First-principles data

We ran r2SCAN on the point defect Te_P in GaP (charge +1, atom: P with 4 Ga at 2.33 to 2.37 Å, 3.9 Å from the defect) and found that its Bader charge of P (ground state) is -0.79 e and its change in the Bader charge of P (from the perfect crystal) is 0.01 e.